r2SCAN+rVV10 gives 1T-hafnium ditelluride (space group P-3m1) a sliding energy barrier of 3.06 meV/Å² and an interlayer sliding barrier (at the harder gap if there are two) of 3.06 meV/Å².

vdW-DF-cx gives LiTi2S4 (space group P3m1) a sliding energy barrier of 1.03 meV/Å².

r2SCAN+rVV10 gives trigonal tin diselenide (space group P-3c1) a sliding energy barrier of 0.44 meV/Å² and an interlayer sliding barrier (at the harder gap if there are two) of 0.44 meV/Å².

r2SCAN+rVV10 gives rhombohedral MgY2Te4 (space group R-3m) a sliding energy barrier of 2.36 meV/Å².

r2SCAN+rVV10 gives monoclinic titanyl bromide (space group C2/m) a sliding energy barrier of 2.83 meV/Å² and an interlayer sliding barrier (at the harder gap if there are two) of 2.83 meV/Å².

r2SCAN+rVV10 gives rhombohedral Al2GeTe4 (space group R-3m) a sliding energy barrier of 1.48 meV/Å².

r2SCAN+rVV10 gives CdI2-type hafnium disulfide a sliding energy barrier of 2.25 meV/Å² and an interlayer sliding barrier (at the harder gap if there are two) of 2.25 meV/Å².

r2SCAN+rVV10 gives rhombohedral PbLi2Cl6 (space group R-3) a sliding energy barrier of 1.04 meV/Å² and an interlayer sliding barrier (at the harder gap if there are two) of 1.04 meV/Å².

rev-vdW-DF2 gives trigonal TaSeS (space group P3m1) a sliding energy barrier of 1.27 meV/Å² and an interlayer sliding barrier (at the harder gap if there are two) of 1.72 meV/Å².

optB86b-vdW predicts that 2H-molybdenum diselenide has a sliding energy barrier of 2.80 meV/Å² and an interlayer sliding barrier (at the harder gap if there are two) of 2.80 meV/Å².